DFT results

At the PBEsol level, orthorhombic YBO₂S in Cmc2₁ (remark: doubtful) shows a hole mass (harmonic mean over directions) of 0.610 m_e.

According to rVV10, AlSiTe in R-3m has a hole mass (harmonic mean over directions) of 0.284 m_e, a shear modulus (Hill average) of 21.25 GPa, a Young's modulus (Hill average) of 52.89 GPa, an elastic constant C11 of 93.47 GPa and an elastic constant C12 of 24.54 GPa.

At the LAK level, hexagonal PbCsSb in P6₃mc shows a hole mass (harmonic mean over directions) of 0.359 m_e.

According to r2SCAN, Al6P3SbAs2 in Cm has a hole mass (harmonic mean over directions) of 0.357 m_e.

At the LDA level, rhombohedral MgCaSbI in R3̄m shows a hole mass (harmonic mean over directions) of 0.401 m_e.

According to r2SCAN, K3Nb2BiO9 in P-3m1 (remark: doubtful) has a hole mass (harmonic mean over directions) of 1.428 m_e.

According to vdW-DF-cx, cubic ReBa₂KO₆ in Fm3̄m (remark: doubtful) has a hole mass (harmonic mean over directions) of 2.352 m_e.

At the LDA level, Rb2MgI4 in I4/mmm shows a hole mass (harmonic mean over directions) of 1.384 m_e.

At the vdW-DF-C09 level, Lu3CuO6 in P-1 (remark: doubtful) shows a hole mass (harmonic mean over directions) of 1.220 m_e.

At the LDA level, cubic InPtNb in F4̄3m shows a hole mass (harmonic mean over directions) of 0.169 m_e.

At the OFR2 level, monoclinic Bi₃Cs₃Se₅S in Cm (remark: doubtful) shows a hole mass (harmonic mean over directions) of 1.611 m_e.

According to r2SCAN, tetragonal Zn₂MgS₂Se in I4̄m2 has a hole mass (harmonic mean over directions) of 0.477 m_e.

According to TASK, tetragonal Au₃K₂Cs in P4/mmm has a hole mass (harmonic mean over directions) of 0.241 m_e.

According to GLLB-SC, orthorhombic B₄PAs₂Sb in Pmm2 has a hole mass (harmonic mean over directions) of 0.247 m_e.

At the r2SCAN level, rhombohedral HgBeS₂ in R3m shows a hole mass (harmonic mean over directions) of 0.408 m_e, a shear modulus (Hill average) of 29.14 GPa, a Young's modulus (Hill average) of 76.81 GPa, a Poisson's ratio (Hill average) of 0.318 and a longitudinal speed of sound in a polycrystal of 4.351 km/s.

According to r2SCAN, Ag2Li2ZrO4 in C2/m has a hole mass (harmonic mean over directions) of 1.220 m_e and a highest zone-centre vibration of the computed cell of 612.2 cm⁻¹.